Computed values

PBEsol ΔSCF on r2SCAN+rVV10 geometries run on clean Co(0001) surface, surface Co atom (bonded to 9 Co, and to In of the adsorbate; level with the adsorbate-free surface's top heavy atom; one of 3 alike) beside reacted InMe3 (split into CH3In (on Co) and 2 × CH3 (on Co)), adsorbed at a surface density of 1.19 × 10¹⁴ per cm² (remark: its lab check passed, but had no case like this; its calibration, in a metal, may not carry over; other products may be lower; about the mean of a spin-split line) finished: Co 2p3/2 XPS peak position on a Fermi-referenced binding-energy scale calibrated with one measured line = 778.15 eV
RPBE ΔSCF on r2SCAN+rVV10 geometries run on clean NiSi(010) (Pnma setting, b the shortest axis), Co atom (bonded to 4 C, and to 2 Si and 2 Ni of the surface) of intact adsorbed CoCp(CO)2, adsorbed at a surface density of 0.89 × 10¹⁴ per cm² (remark: its lab check passed, but had no case like this; the thin slab distorts; the surface is metastable, as it has a lower form; partly dissociated, with a bond stretched by over 18%; its calibration, in a metal, may not carry over; a bond of the surface opens; less sure for a transition metal in a compound) finished: Co 2p3/2 XPS peak position on a Fermi-referenced binding-energy scale calibrated with one measured line = 778.83 eV
RPBE ΔSCF on r2SCAN+rVV10 geometries run on uncovered (111) face of CoSi2 with a terminal silicon–cobalt–silicon trilayer, surface Co atom (bonded to 7 Si, and to Si of the adsorbate; 0.5 Å below the adsorbate-free surface's top heavy atom) beside intact adsorbed SiF2, adsorbed at a surface density of 0.91 × 10¹⁴ per cm² (remark: its lab check passed, but had no case like this; its calibration, in a metal, may not carry over) finished: Co 2p3/2 XPS peak position on a Fermi-referenced binding-energy scale calibrated with one measured line = 778.62 eV
PBEsol ΔSCF on r2SCAN+rVV10 geometries run on amorphous Al2O3 with a surface fluorine density of 7.2 nm⁻², Co atom (bonded to 7 C) of intact adsorbed CoCp(CO)2, adsorbed at a surface density of 0.90 × 10¹⁴ per cm² (remark: its lab check passed, but had no case like this; one small patch, and a learned potential made the glass; the surface is metastable, as it has a lower form; its calibration, in a metal, may not carry over; a bond of the surface opens; less sure for a transition metal in a compound) finished: binding energy E_b of the cobalt 2p3/2 level with respect to the vacuum level of the surface without adsorbates (calibrated to one measured line) = 787.17 eV